Computed values

| Crystal | Space group | Case | Functional | Average Bi 4f7/2 binding energy (core-hole method) [eV] | Site-to-site spread in Bi 4f7/2 binding energy (max − min) [eV] |
|---|---|---|---|---|---|
| Bi2InSe4 | R-3m | element: Bi | r2SCAN, with a core hole | 157.99 | 0.00 |